gas-phase reaction InMe2(NiPr2) → InMe2(NHiPr) + propene; transition-state theory on r²SCAN-D4//PBE0-D3(BJ) (remark: not checked against measurements); log10 of the high-pressure-limit rate constant in s⁻¹ at 200 °C: -15.1; log10 of the high-pressure-limit rate constant in s⁻¹ at 300 °C: -10.1; log10 of the high-pressure-limit rate constant in s⁻¹ at 400 °C: -6.5
Bi₂Pt₃S₂ (I2₁3), crystal structure from r2SCAN; r2SCAN; ρ₀λ figure of merit in the constant-mean-free-path approximation: 36.0 ×10⁻¹⁶ Ω m²